Relaxed structures from a DFT study of these cases:
- bis(ethylcyclopentadienyl)ruthenium adsorbed on a full inhibitor layer of butanethiol (bound by BuSH → C4H9S* + H*; 2.5 per nm²) on bare TiC(100)
- the reaction Ru(EtCp)2 → C14H17Ru* + H* (by C-H scission; Ru(EtCp)2 = bis(ethylcyclopentadienyl)ruthenium) at a full inhibitor layer of butanethiol (bound by BuSH → C4H9S* + H*; 2.5 per nm²) on bare TiC(100)
- the reaction [C4H9S]* + Ru(EtCp)2 → EtCp* + [C4H9S]Ru(EtCp) (Ru(EtCp)2 = bis(ethylcyclopentadienyl)ruthenium) at a full inhibitor layer of butanethiol (bound by BuSH → C4H9S* + H*; 2.5 per nm²) on bare TiC(100)
- bis(ethylcyclopentadienyl)ruthenium adsorbed on a full inhibitor layer of butanethiol (bound by BuSH → C4H9S* + H*; 2.5 per nm²), less one molecule per cell, on bare TiC(100)
- the reaction Ru(EtCp)2 → C14H17Ru* + H* (by C-H scission; Ru(EtCp)2 = bis(ethylcyclopentadienyl)ruthenium) at a full inhibitor layer of butanethiol (bound by BuSH → C4H9S* + H*; 2.5 per nm²), less one molecule per cell, on bare TiC(100)
- the reaction [C4H9S]* + Ru(EtCp)2 → EtCp* + [C4H9S]Ru(EtCp) (Ru(EtCp)2 = bis(ethylcyclopentadienyl)ruthenium) at a full inhibitor layer of butanethiol (bound by BuSH → C4H9S* + H*; 2.5 per nm²), less one molecule per cell, on bare TiC(100)

They can include metastable forms and reference structures, such as a clean host or a free molecule. Learned potentials proposed many of the starting structures, and made any amorphous part.

A slab (C64H30S3Ti52), relaxed in r2SCAN+rVV10 with the first 52 atoms held:
149
Lattice="11.0156 0 0 0 11.0156 0 0 0 25" pbc="T T F"
C 0 0 6
Ti 2.118 0.424 6
C 4.237 0.847 6
Ti 6.355 1.271 6
C 8.473 1.695 6
Ti 10.592 2.118 6
C 1.695 2.542 6
Ti 3.813 2.966 6
C 5.931 3.389 6
Ti 8.05 3.813 6
C 10.168 4.237 6
Ti 1.271 4.66 6
C 3.389 5.084 6
Ti 5.508 5.508 6
C 7.626 5.931 6
Ti 9.745 6.355 6
C 0.847 6.779 6
Ti 2.966 7.203 6
C 5.084 7.626 6
Ti 7.203 8.05 6
C 9.321 8.473 6
Ti 0.424 8.897 6
C 2.542 9.321 6
Ti 4.66 9.745 6
C 6.779 10.168 6
Ti 8.897 10.592 6
Ti 0 0 8.16
C 2.118 0.424 8.16
Ti 4.237 0.847 8.16
C 6.355 1.271 8.16
Ti 8.473 1.695 8.16
C 10.592 2.118 8.16
Ti 1.695 2.542 8.16
C 3.813 2.966 8.16
Ti 5.931 3.389 8.16
C 8.05 3.813 8.16
Ti 10.168 4.237 8.16
C 1.271 4.66 8.16
Ti 3.389 5.084 8.16
C 5.508 5.508 8.16
Ti 7.626 5.931 8.16
C 9.745 6.355 8.16
Ti 0.847 6.779 8.16
C 2.966 7.203 8.16
Ti 5.084 7.626 8.16
C 7.203 8.05 8.16
Ti 9.321 8.473 8.16
C 0.424 8.897 8.16
Ti 2.542 9.321 8.16
C 4.66 9.745 8.16
Ti 6.779 10.168 8.16
C 8.897 10.592 8.16
C 11.014 0.001 10.327
Ti 2.102 0.436 10.273
C 4.24 0.85 10.333
Ti 6.375 1.26 10.284
C 8.469 1.694 10.321
Ti 10.594 2.12 10.267
C 1.691 2.544 10.315
Ti 3.807 2.969 10.276
C 5.933 3.388 10.334
Ti 8.058 3.81 10.283
C 10.166 4.237 10.32
Ti 1.271 4.646 10.28
C 3.396 5.088 10.335
Ti 5.507 5.499 10.28
C 7.635 5.932 10.326
Ti 9.727 6.346 10.274
Ti 2.978 7.184 10.292
C 5.082 7.628 10.343
Ti 7.206 8.045 10.277
C 9.324 8.471 10.335
Ti 0.412 8.901 10.284
Ti 4.664 9.764 10.28
C 6.772 10.178 10.33
Ti 8.9 10.611 10.28
C 0.842 6.778 10.352
C 2.54 9.318 10.35
Ti 5.934 3.394 12.348
Ti 0.846 6.733 12.348
Ti 10.999 0.052 12.381
Ti 4.168 0.892 12.355
Ti 8.518 1.732 12.403
Ti 1.684 2.543 12.38
Ti 10.18 4.183 12.364
Ti 3.357 5.022 12.419
Ti 7.63 5.91 12.396
Ti 5.136 7.643 12.354
Ti 9.28 8.54 12.363
Ti 2.518 9.387 12.355
Ti 6.823 10.129 12.384
C 2.11 0.443 12.51
C 10.589 2.128 12.52
C 3.798 2.962 12.504
C 8.046 3.806 12.486
C 1.26 4.65 12.505
C 7.199 8.075 12.487
C 8.907 10.587 12.488
C 6.34 1.285 12.597
C 5.515 5.514 12.564
C 9.752 6.348 12.626
C 2.952 7.22 12.611
C 0.418 8.924 12.579
C 4.65 9.74 12.586
H 5.868 5.28 13.61
H 0.32 8.684 13.672
H 4.625 10.077 13.655
S 6.962 0.933 14.244
S 9.172 6.385 14.324
S 3.001 6.669 14.306
H 5.371 7.468 14.559
H 10.722 4.555 14.722
H 9.023 4.09 15.013
H 5.869 2.914 15.106
H 4.81 1.501 15.205
C 9.775 4.859 15.192
C 4.47 7.408 15.189
C 5.829 1.855 15.384
H 4.204 8.424 15.487
H 1.503 4.194 15.787
H 4.976 5.509 16.048
H 0.64 6.481 16.36
C 4.819 6.541 16.385
H 6.899 7.073 16.39
H 8.389 1.851 16.564
C 9.993 5.145 16.673
C 6.256 1.66 16.828
C 1.427 4.524 16.826
H 7.557 3.363 16.854
C 0.388 5.627 17
H 9.248 5.875 17.013
H 6.294 0.589 17.059
H 2.421 4.862 17.123
H 3.971 6.516 17.079
C 6.068 7.042 17.104
C 7.594 2.311 17.161
H 9.794 4.224 17.232
H 1.173 3.655 17.44
H 5.908 8.075 17.432
H 5.477 2.087 17.47
H 6.627 5.141 17.984
H 0.409 5.993 18.031
C 6.436 6.171 18.297
C 7.928 2.213 18.643
H 7.333 6.535 18.8
H 8.886 2.682 18.873
H 7.985 1.169 18.962
H 5.627 6.147 19.032
H 7.163 2.703 19.251

A slab (C64H30S3Ti52), relaxed in r2SCAN+rVV10 with the first 52 atoms held:
149
Lattice="11.0156 0 0 0 11.0156 0 0 0 25" pbc="T T F"
C 0 0 6
Ti 2.118 0.424 6
C 4.237 0.847 6
Ti 6.355 1.271 6
C 8.473 1.695 6
Ti 10.592 2.118 6
C 1.695 2.542 6
Ti 3.813 2.966 6
C 5.931 3.389 6
Ti 8.05 3.813 6
C 10.168 4.237 6
Ti 1.271 4.66 6
C 3.389 5.084 6
Ti 5.508 5.508 6
C 7.626 5.931 6
Ti 9.745 6.355 6
C 0.847 6.779 6
Ti 2.966 7.203 6
C 5.084 7.626 6
Ti 7.203 8.05 6
C 9.321 8.473 6
Ti 0.424 8.897 6
C 2.542 9.321 6
Ti 4.66 9.745 6
C 6.779 10.168 6
Ti 8.897 10.592 6
Ti 0 0 8.16
C 2.118 0.424 8.16
Ti 4.237 0.847 8.16
C 6.355 1.271 8.16
Ti 8.473 1.695 8.16
C 10.592 2.118 8.16
Ti 1.695 2.542 8.16
C 3.813 2.966 8.16
Ti 5.931 3.389 8.16
C 8.05 3.813 8.16
Ti 10.168 4.237 8.16
C 1.271 4.66 8.16
Ti 3.389 5.084 8.16
C 5.508 5.508 8.16
Ti 7.626 5.931 8.16
C 9.745 6.355 8.16
Ti 0.847 6.779 8.16
C 2.966 7.203 8.16
Ti 5.084 7.626 8.16
C 7.203 8.05 8.16
Ti 9.321 8.473 8.16
C 0.424 8.897 8.16
Ti 2.542 9.321 8.16
C 4.66 9.745 8.16
Ti 6.779 10.168 8.16
C 8.897 10.592 8.16
C 0.001 0.002 10.326
Ti 2.107 0.442 10.275
C 4.238 0.856 10.338
Ti 6.349 1.25 10.288
C 8.472 1.69 10.321
Ti 10.596 2.119 10.263
C 1.692 2.544 10.315
Ti 3.805 2.966 10.276
C 5.929 3.388 10.334
Ti 8.056 3.811 10.282
C 10.166 4.239 10.32
Ti 1.271 4.649 10.281
C 3.396 5.092 10.333
Ti 5.509 5.499 10.276
C 7.639 5.931 10.323
Ti 9.729 6.347 10.269
Ti 2.979 7.181 10.284
C 5.085 7.624 10.337
Ti 7.212 8.048 10.281
C 9.327 8.472 10.343
Ti 0.416 8.902 10.287
C 2.541 9.321 10.348
Ti 4.662 9.765 10.292
C 6.773 10.18 10.332
Ti 8.9 10.605 10.275
C 0.842 6.78 10.352
Ti 5.935 3.396 12.346
Ti 5.146 7.647 12.343
Ti 2.524 9.392 12.348
Ti 11.005 0.054 12.378
Ti 4.165 0.916 12.405
Ti 8.524 1.712 12.358
Ti 1.68 2.549 12.38
Ti 10.177 4.181 12.361
Ti 3.359 5.025 12.417
Ti 7.626 5.908 12.394
Ti 0.846 6.732 12.354
Ti 9.288 8.538 12.377
Ti 6.848 10.144 12.405
C 2.112 0.451 12.512
C 10.59 2.127 12.52
C 3.796 2.979 12.513
C 8.048 3.794 12.483
C 1.26 4.648 12.488
C 7.203 8.077 12.485
C 4.662 9.738 12.548
C 8.914 10.6 12.509
C 6.372 1.296 12.582
C 5.517 5.513 12.551
C 2.955 7.229 12.635
C 0.418 8.923 12.565
C 9.756 6.338 12.675
H 5.907 5.316 13.592
H 4.285 9.782 13.604
H 0.594 8.776 13.664
S 6.017 0.703 14.23
S 9.073 6.474 14.337
S 3.015 6.644 14.318
H 5.379 7.491 14.589
H 9.349 4.123 14.755
H 0.687 5.207 14.954
H 6.772 2.835 15.096
H 8.028 1.584 15.204
C 4.516 7.272 15.235
C 9.607 5.016 15.341
C 6.968 1.796 15.379
H 0.178 2.874 15.591
H 5.139 5.274 15.687
H 4.234 8.206 15.727
H 2.509 3.746 15.848
C 0.033 4.998 15.804
H 8.907 5.035 16.184
C 4.929 6.203 16.232
C 0.41 3.625 16.356
H 6.965 6.872 16.356
H 0.207 5.781 16.549
H 4.439 1.404 16.553
C 1.885 3.529 16.72
C 6.573 1.527 16.821
H 5.025 3.018 16.869
H 4.09 5.977 16.9
H 6.7 0.462 17.045
C 6.154 6.609 17.045
H 2.141 2.528 17.07
C 5.153 1.969 17.16
H 10.801 3.386 17.225
H 6.87 4.599 17.424
H 7.284 2.059 17.466
H 2.149 4.241 17.507
H 5.931 7.516 17.617
C 6.608 5.5 17.985
C 4.836 1.801 18.638
H 7.482 5.798 18.567
H 5.814 5.227 18.685
H 4.932 0.756 18.944
H 3.821 2.125 18.869
H 5.523 2.388 19.254

A slab (C67H30S2Ti52), relaxed in r2SCAN+rVV10 with the first 52 atoms held:
151
Lattice="11.0156 0 0 0 11.0156 0 0 0 30" pbc="T T F"
C 0 0 6
Ti 2.118 0.424 6
C 4.237 0.847 6
Ti 6.355 1.271 6
C 8.473 1.695 6
Ti 10.592 2.118 6
C 1.695 2.542 6
Ti 3.813 2.966 6
C 5.931 3.389 6
Ti 8.05 3.813 6
C 10.168 4.237 6
Ti 1.271 4.66 6
C 3.389 5.084 6
Ti 5.508 5.508 6
C 7.626 5.931 6
Ti 9.745 6.355 6
C 0.847 6.779 6
Ti 2.966 7.203 6
C 5.084 7.626 6
Ti 7.203 8.05 6
C 9.321 8.473 6
Ti 0.424 8.897 6
C 2.542 9.321 6
Ti 4.66 9.745 6
C 6.779 10.168 6
Ti 8.897 10.592 6
Ti 0 0 8.16
C 2.118 0.424 8.16
Ti 4.237 0.847 8.16
C 6.355 1.271 8.16
Ti 8.473 1.695 8.16
C 10.592 2.118 8.16
Ti 1.695 2.542 8.16
C 3.813 2.966 8.16
Ti 5.931 3.389 8.16
C 8.05 3.813 8.16
Ti 10.168 4.237 8.16
C 1.271 4.66 8.16
Ti 3.389 5.084 8.16
C 5.508 5.508 8.16
Ti 7.626 5.931 8.16
C 9.745 6.355 8.16
Ti 0.847 6.779 8.16
C 2.966 7.203 8.16
Ti 5.084 7.626 8.16
C 7.203 8.05 8.16
Ti 9.321 8.473 8.16
C 0.424 8.897 8.16
Ti 2.542 9.321 8.16
C 4.66 9.745 8.16
Ti 6.779 10.168 8.16
C 8.897 10.592 8.16
C 0.005 0 10.328
Ti 2.112 0.43 10.285
C 4.238 0.851 10.329
Ti 6.341 1.251 10.289
C 8.471 1.688 10.323
Ti 10.6 2.12 10.269
C 1.692 2.546 10.318
Ti 3.802 2.976 10.288
C 5.928 3.386 10.329
Ti 8.055 3.808 10.285
C 10.171 4.241 10.323
Ti 1.271 4.656 10.284
C 3.397 5.084 10.335
Ti 5.501 5.517 10.288
C 7.635 5.932 10.326
Ti 9.741 6.363 10.29
C 0.836 6.779 10.335
Ti 2.98 7.198 10.298
C 5.086 7.621 10.339
Ti 7.196 8.041 10.297
C 9.333 8.472 10.338
Ti 0.423 8.898 10.287
C 2.539 9.327 10.333
Ti 4.663 9.745 10.303
C 6.776 10.174 10.333
Ti 8.904 10.598 10.28
Ti 5.93 3.391 12.345
Ti 0.002 0.047 12.384
Ti 4.159 0.906 12.406
Ti 8.524 1.705 12.364
Ti 1.689 2.552 12.39
Ti 10.181 4.183 12.372
Ti 3.349 5.086 12.432
Ti 7.625 5.889 12.387
Ti 0.912 6.749 12.374
C 2.938 7.205 12.425
Ti 9.292 8.529 12.399
Ti 2.54 9.32 12.378
Ti 6.847 10.131 12.396
C 2.114 0.448 12.51
C 10.592 2.122 12.516
C 3.796 2.981 12.511
C 8.047 3.792 12.474
C 1.271 4.658 12.508
C 5.517 5.485 12.52
Ti 5.068 7.629 12.457
C 7.2 8.078 12.486
C 4.655 9.749 12.48
C 8.916 10.596 12.5
C 6.371 1.286 12.597
C 9.746 6.329 12.62
C 0.426 8.914 12.561
H 4.459 9.484 13.544
H 5.85 5.667 13.575
H 0.73 8.792 13.633
S 5.881 0.713 14.22
S 9.088 6.735 14.25
H 9.514 3.887 14.63
C 4.676 7.435 15.015
H 5.753 7.59 15.013
H 5.935 2.954 15.078
H 4.48 5.2 15.136
H 0.152 5.892 15.086
C 4.02 6.179 15.19
H 7.498 2.136 15.296
C 6.417 2.023 15.398
C 10.14 5.802 15.441
C 3.72 8.434 15.36
H 10.159 1.612 15.508
H 3.675 2.773 15.517
H 3.919 9.495 15.466
C 9.74 4.348 15.604
C 2.702 6.419 15.591
H 0.711 3.555 15.676
C 2.503 7.821 15.69
H 0.385 8.252 15.653
H 1.988 5.646 15.835
H 1.413 9.61 16.048
H 8.793 4.285 16.153
C 1.289 8.533 16.209
C 10.819 3.517 16.291
H 10.051 6.352 16.382
H 4.193 0.552 16.499
C 10.385 2.069 16.477
C 3.658 2.632 16.602
C 6.018 1.658 16.819
H 0.151 1.472 16.95
H 2.616 2.472 16.887
C 4.517 1.45 17.034
H 6.563 0.758 17.122
H 9.49 2.003 17.103
H 3.989 3.564 17.07
H 0.062 3.965 17.257
H 6.368 2.47 17.467
C 1.042 8.265 17.696
H 0.919 7.195 17.88
H 4.356 1.242 18.095
H 0.145 8.779 18.051
H 1.893 8.6 18.291

A slab (C74H38RuS2Ti52), relaxed in r2SCAN+rVV10 with the first 52 atoms held:
167
Lattice="11.0156 0 0 0 11.0156 0 0 0 27.5" pbc="T T F"
C 0 0 6
Ti 2.118 0.424 6
C 4.237 0.847 6
Ti 6.355 1.271 6
C 8.473 1.695 6
Ti 10.592 2.118 6
C 1.695 2.542 6
Ti 3.813 2.966 6
C 5.931 3.389 6
Ti 8.05 3.813 6
C 10.168 4.237 6
Ti 1.271 4.66 6
C 3.389 5.084 6
Ti 5.508 5.508 6
C 7.626 5.931 6
Ti 9.745 6.355 6
C 0.847 6.779 6
Ti 2.966 7.203 6
C 5.084 7.626 6
Ti 7.203 8.05 6
C 9.321 8.473 6
Ti 0.424 8.897 6
C 2.542 9.321 6
Ti 4.66 9.745 6
C 6.779 10.168 6
Ti 8.897 10.592 6
Ti 0 0 8.16
C 2.118 0.424 8.16
Ti 4.237 0.847 8.16
C 6.355 1.271 8.16
Ti 8.473 1.695 8.16
C 10.592 2.118 8.16
Ti 1.695 2.542 8.16
C 3.813 2.966 8.16
Ti 5.931 3.389 8.16
C 8.05 3.813 8.16
Ti 10.168 4.237 8.16
C 1.271 4.66 8.16
Ti 3.389 5.084 8.16
C 5.508 5.508 8.16
Ti 7.626 5.931 8.16
C 9.745 6.355 8.16
Ti 0.847 6.779 8.16
C 2.966 7.203 8.16
Ti 5.084 7.626 8.16
C 7.203 8.05 8.16
Ti 9.321 8.473 8.16
C 0.424 8.897 8.16
Ti 2.542 9.321 8.16
C 4.66 9.745 8.16
Ti 6.779 10.168 8.16
C 8.897 10.592 8.16
C 0.002 0.003 10.329
Ti 2.107 0.443 10.283
C 4.244 0.855 10.336
Ti 6.344 1.264 10.295
C 8.469 1.696 10.323
Ti 10.595 2.128 10.274
C 1.693 2.545 10.318
Ti 3.811 2.969 10.281
C 5.933 3.387 10.324
Ti 8.055 3.814 10.285
C 10.168 4.237 10.31
Ti 1.272 4.657 10.292
C 3.39 5.092 10.326
Ti 5.511 5.505 10.277
C 7.634 5.934 10.311
Ti 9.74 6.35 10.281
C 0.851 6.784 10.339
Ti 2.958 7.177 10.298
C 5.083 7.621 10.335
Ti 7.214 8.042 10.275
C 9.327 8.473 10.329
Ti 0.415 8.897 10.296
Ti 4.67 9.746 10.306
C 6.776 10.173 10.34
Ti 8.903 10.597 10.289
C 2.542 9.319 10.352
Ti 10.999 0.051 12.394
Ti 4.173 0.914 12.411
Ti 8.524 1.717 12.369
Ti 1.682 2.563 12.387
Ti 5.941 3.446 12.366
Ti 10.166 4.237 12.379
Ti 3.419 5.034 12.416
Ti 7.643 5.918 12.377
Ti 0.785 6.727 12.404
Ti 5.159 7.586 12.362
Ti 9.295 8.462 12.384
Ti 2.529 9.383 12.353
Ti 6.862 10.136 12.399
C 2.117 0.445 12.507
C 10.587 2.128 12.512
C 3.808 2.987 12.513
C 8.059 3.829 12.486
C 1.247 4.642 12.484
C 5.54 5.502 12.495
C 9.745 6.351 12.509
C 7.224 8.047 12.52
C 4.662 9.741 12.535
C 8.903 10.6 12.482
C 6.378 1.299 12.616
C 2.985 7.206 12.639
C 0.413 8.909 12.558
H 4.486 9.525 13.617
H 0.584 9.011 13.661
S 5.892 0.765 14.253
S 2.584 6.546 14.261
H 8.391 2.195 14.64
H 5.477 7.516 14.607
H 5.919 3.043 14.999
H 10.559 1.06 15.103
H 10.142 3.827 15.142
H 2.83 0.132 15.223
H 8.79 10.057 15.249
H 1.508 2.254 15.261
H 3.252 8.617 15.335
C 6.375 2.127 15.395
C 10.75 0.083 15.527
H 7.757 4.42 15.534
C 3.489 7.562 15.507
C 7.869 2.284 15.603
C 4.979 7.312 15.568
C 9.805 10.027 15.615
H 7.614 7.924 15.682
H 5.17 6.25 15.757
C 2.263 0.411 16.124
C 2.097 1.923 16.123
H 3.065 2.424 16.061
C 0.975 10.667 16.105
H 8.26 1.481 16.236
C 8.238 3.657 16.159
C 9.743 3.89 16.16
C 10.456 8.917 16.234
H 5.856 1.894 16.331
H 5.542 9.237 16.33
H 10.02 7.949 16.428
H 3.023 7.269 16.452
C 0.778 9.316 16.543
H 10 4.875 16.553
C 5.68 8.184 16.605
H 10.268 3.132 16.747
C 7.166 7.861 16.679
H 2.861 0.091 16.984
H 1.577 2.261 17.023
H 7.328 6.845 17.049
H 1.515 8.703 17.037
H 7.827 3.773 17.17
H 7.704 8.553 17.331
H 5.207 8.05 17.584
Ru 10.409 10.58 17.632
H 9.337 2.167 18.485
H 7.682 0.04 18.591
C 8.712 0.061 18.913
C 9.591 1.185 18.851
H 2.385 9.934 18.999
C 10.856 0.787 19.384
H 0.711 1.419 19.476
C 9.44 9.987 19.482
H 9.058 8.993 19.663
C 10.771 10.427 19.777
C 2.238 10 20.079
H 0.642 8.555 20.203
H 2.46 0.009 20.382
C 0.813 9.607 20.448
H 2.961 9.347 20.569
H 0.685 9.691 21.534

A slab (C74H38RuS2Ti52), relaxed in r2SCAN+rVV10 with the first 52 atoms held:
167
Lattice="11.0156 0 0 0 11.0156 0 0 0 27.5" pbc="T T F"
C 0 0 6
Ti 2.118 0.424 6
C 4.237 0.847 6
Ti 6.355 1.271 6
C 8.473 1.695 6
Ti 10.592 2.118 6
C 1.695 2.542 6
Ti 3.813 2.966 6
C 5.931 3.389 6
Ti 8.05 3.813 6
C 10.168 4.237 6
Ti 1.271 4.66 6
C 3.389 5.084 6
Ti 5.508 5.508 6
C 7.626 5.931 6
Ti 9.745 6.355 6
C 0.847 6.779 6
Ti 2.966 7.203 6
C 5.084 7.626 6
Ti 7.203 8.05 6
C 9.321 8.473 6
Ti 0.424 8.897 6
C 2.542 9.321 6
Ti 4.66 9.745 6
C 6.779 10.168 6
Ti 8.897 10.592 6
Ti 0 0 8.16
C 2.118 0.424 8.16
Ti 4.237 0.847 8.16
C 6.355 1.271 8.16
Ti 8.473 1.695 8.16
C 10.592 2.118 8.16
Ti 1.695 2.542 8.16
C 3.813 2.966 8.16
Ti 5.931 3.389 8.16
C 8.05 3.813 8.16
Ti 10.168 4.237 8.16
C 1.271 4.66 8.16
Ti 3.389 5.084 8.16
C 5.508 5.508 8.16
Ti 7.626 5.931 8.16
C 9.745 6.355 8.16
Ti 0.847 6.779 8.16
C 2.966 7.203 8.16
Ti 5.084 7.626 8.16
C 7.203 8.05 8.16
Ti 9.321 8.473 8.16
C 0.424 8.897 8.16
Ti 2.542 9.321 8.16
C 4.66 9.745 8.16
Ti 6.779 10.168 8.16
C 8.897 10.592 8.16
C 0.002 0.003 10.33
Ti 2.106 0.443 10.284
C 4.244 0.855 10.335
Ti 6.344 1.264 10.295
C 8.469 1.696 10.323
Ti 10.595 2.128 10.274
C 1.693 2.545 10.318
Ti 3.811 2.969 10.28
C 5.933 3.387 10.324
Ti 8.055 3.814 10.285
C 10.168 4.237 10.31
Ti 1.272 4.656 10.292
C 3.39 5.091 10.326
Ti 5.511 5.505 10.278
C 7.634 5.934 10.311
Ti 9.74 6.351 10.281
C 0.851 6.783 10.339
Ti 2.958 7.177 10.299
C 5.083 7.621 10.335
Ti 7.214 8.042 10.276
C 9.327 8.474 10.329
Ti 0.415 8.895 10.296
Ti 4.67 9.746 10.306
C 6.776 10.173 10.341
Ti 8.903 10.597 10.29
C 2.542 9.319 10.353
Ti 10.999 0.051 12.395
Ti 4.173 0.914 12.41
Ti 8.524 1.717 12.369
Ti 1.682 2.563 12.387
Ti 5.941 3.446 12.365
Ti 10.166 4.237 12.379
Ti 3.419 5.034 12.416
Ti 7.644 5.919 12.377
Ti 0.785 6.726 12.404
Ti 5.159 7.585 12.364
Ti 9.295 8.462 12.385
Ti 2.529 9.384 12.353
Ti 6.862 10.136 12.4
C 2.117 0.445 12.508
C 10.587 2.128 12.514
C 3.808 2.987 12.512
C 8.059 3.83 12.486
C 1.247 4.642 12.484
C 5.54 5.502 12.495
C 9.746 6.352 12.511
C 7.224 8.047 12.52
C 4.663 9.741 12.536
C 8.903 10.6 12.485
C 6.378 1.299 12.614
C 2.985 7.206 12.639
C 0.414 8.911 12.558
H 4.469 9.536 13.617
H 0.586 8.982 13.663
S 5.889 0.765 14.251
S 2.588 6.544 14.262
H 8.383 2.21 14.634
H 5.485 7.548 14.605
H 5.913 3.046 14.988
H 10.541 1.049 15.083
H 2.832 0.178 15.209
H 1.462 2.276 15.208
H 10.144 3.844 15.173
H 3.261 8.611 15.34
H 8.811 10.017 15.265
C 6.368 2.131 15.389
C 10.753 0.083 15.521
H 7.756 4.424 15.544
C 3.499 7.556 15.507
C 7.861 2.287 15.598
C 4.99 7.306 15.558
C 9.827 10.01 15.629
H 5.182 6.238 15.711
H 7.627 7.931 15.69
H 3.026 2.494 15.983
C 2.262 0.467 16.104
C 2.069 1.976 16.07
C 0.987 10.7 16.103
H 8.252 1.477 16.222
C 8.228 3.655 16.168
C 9.733 3.882 16.189
H 5.846 1.902 16.324
C 10.5 8.923 16.265
H 5.545 9.205 16.39
H 3.037 7.26 16.453
H 10.083 7.95 16.475
H 9.989 4.857 16.608
C 5.691 8.143 16.624
C 0.817 9.352 16.563
C 7.179 7.824 16.683
H 10.25 3.11 16.764
H 2.867 0.178 16.969
H 1.552 2.327 16.967
H 7.344 6.793 17.009
H 1.569 8.763 17.064
H 7.806 3.764 17.175
H 7.714 8.488 17.365
H 5.222 7.969 17.599
Ru 10.426 10.604 17.634
H 9.195 2.141 18.416
H 7.688 10.93 18.607
C 9.518 1.191 18.81
C 8.717 0.014 18.918
H 2.442 10.039 18.956
C 10.813 0.896 19.339
H 0.623 1.589 19.399
C 9.522 10.01 19.514
H 9.209 9 19.732
C 10.824 10.548 19.779
C 2.316 10.236 20.022
H 2.497 0.284 20.185
H 0.782 8.754 20.339
C 0.921 9.83 20.478
H 3.081 9.684 20.57
H 0.827 10.012 21.555

A slab (C74H38RuS2Ti52), relaxed in r2SCAN+rVV10 with the first 52 atoms held:
167
Lattice="11.0156 0 0 0 11.0156 0 0 0 27.5" pbc="T T F"
C 0 0 6
Ti 2.118 0.424 6
C 4.237 0.847 6
Ti 6.355 1.271 6
C 8.473 1.695 6
Ti 10.592 2.118 6
C 1.695 2.542 6
Ti 3.813 2.966 6
C 5.931 3.389 6
Ti 8.05 3.813 6
C 10.168 4.237 6
Ti 1.271 4.66 6
C 3.389 5.084 6
Ti 5.508 5.508 6
C 7.626 5.931 6
Ti 9.745 6.355 6
C 0.847 6.779 6
Ti 2.966 7.203 6
C 5.084 7.626 6
Ti 7.203 8.05 6
C 9.321 8.473 6
Ti 0.424 8.897 6
C 2.542 9.321 6
Ti 4.66 9.745 6
C 6.779 10.168 6
Ti 8.897 10.592 6
Ti 0 0 8.16
C 2.118 0.424 8.16
Ti 4.237 0.847 8.16
C 6.355 1.271 8.16
Ti 8.473 1.695 8.16
C 10.592 2.118 8.16
Ti 1.695 2.542 8.16
C 3.813 2.966 8.16
Ti 5.931 3.389 8.16
C 8.05 3.813 8.16
Ti 10.168 4.237 8.16
C 1.271 4.66 8.16
Ti 3.389 5.084 8.16
C 5.508 5.508 8.16
Ti 7.626 5.931 8.16
C 9.745 6.355 8.16
Ti 0.847 6.779 8.16
C 2.966 7.203 8.16
Ti 5.084 7.626 8.16
C 7.203 8.05 8.16
Ti 9.321 8.473 8.16
C 0.424 8.897 8.16
Ti 2.542 9.321 8.16
C 4.66 9.745 8.16
Ti 6.779 10.168 8.16
C 8.897 10.592 8.16
C 11.014 -0.001 10.349
Ti 2.104 0.442 10.313
Ti 6.351 1.277 10.28
C 8.464 1.698 10.332
Ti 10.59 2.129 10.278
C 1.689 2.545 10.322
Ti 3.813 2.973 10.279
C 5.933 3.391 10.319
Ti 8.053 3.818 10.277
C 10.162 4.238 10.307
Ti 1.268 4.664 10.274
C 3.39 5.094 10.317
Ti 5.511 5.506 10.271
C 7.631 5.934 10.31
Ti 9.734 6.347 10.271
C 0.849 6.778 10.335
Ti 2.969 7.166 10.274
C 5.086 7.621 10.333
Ti 7.213 8.039 10.267
C 9.323 8.474 10.322
Ti 0.405 8.893 10.297
Ti 4.68 9.747 10.302
C 6.78 10.176 10.342
Ti 8.906 10.599 10.286
C 4.242 0.854 10.352
C 2.547 9.314 10.361
Ti 2.55 9.299 12.33
Ti 10.939 0.05 12.431
Ti 4.234 0.936 12.418
Ti 8.516 1.734 12.377
Ti 1.668 2.635 12.359
Ti 5.94 3.461 12.355
Ti 10.15 4.245 12.368
Ti 3.41 5.042 12.406
Ti 7.638 5.921 12.371
Ti 0.777 6.725 12.369
Ti 5.162 7.585 12.356
Ti 9.289 8.45 12.367
Ti 6.853 10.126 12.373
C 10.565 2.144 12.503
C 3.805 3.004 12.5
C 8.052 3.831 12.497
C 1.238 4.655 12.482
C 5.534 5.509 12.504
C 9.738 6.353 12.508
C 7.217 8.046 12.512
C 8.898 10.601 12.509
C 2.104 0.44 12.633
C 6.361 1.3 12.642
C 0.417 8.902 12.558
C 4.664 9.743 12.557
C 2.979 7.21 12.671
H 0.391 8.654 13.648
H 4.901 9.483 13.623
C 2.099 0.485 14.044
S 5.844 0.995 14.323
S 2.781 6.502 14.308
H 10.824 10.81 14.565
H 1.247 2.529 14.71
H 5.595 3.397 14.688
H 9.06 8.963 14.676
H 2.54 9.364 14.781
H 5.1 6.866 14.924
C 1.676 1.566 14.98
H 8.128 2.57 14.979
C 2.327 10.402 15.02
H 7.385 4.902 15.238
C 6.002 2.568 15.285
C 4.146 7.049 15.433
H 9.777 4.227 15.646
H 7.584 7.21 15.591
H 10.019 7.751 15.556
H 8.619 0.361 15.697
H 4.047 8.113 15.662
C 9.277 8.546 15.669
C 7.415 2.839 15.77
Ru 0.468 0.006 16.045
H 5.294 2.447 16.112
C 7.665 4.302 16.112
C 7.971 8 16.237
C 2.188 1.295 16.274
H 7.217 8.789 16.286
C 2.602 10.938 16.314
C 9.324 0.006 16.435
H 4.216 5.141 16.396
C 9.125 4.555 16.462
C 9.806 9.661 16.501
H 5.211 10.052 16.501
H 7.634 2.202 16.633
H 9.321 5.614 16.636
C 4.033 6.184 16.68
H 7.012 4.616 16.935
H 2.226 1.989 17.103
H 3.002 6.223 17.055
H 8.112 7.601 17.245
H 9.417 4.011 17.365
H 6.013 6.6 17.398
H 3.022 9.179 17.427
C 4.785 10.438 17.429
H 5.042 0.483 17.488
C 9.94 0.758 17.465
C 3.267 10.246 17.46
C 10.73 9.597 17.581
H 9.791 1.807 17.666
C 4.993 6.59 17.791
H 0.257 8.715 17.889
H 4.778 7.617 18.103
C 10.814 10.893 18.173
H 5.262 9.927 18.267
H 2.868 10.632 18.403
H 5.153 4.629 18.699
H 0.43 0.154 19.005
C 4.91 5.655 18.99
H 3.901 5.645 19.411
H 5.601 5.95 19.78
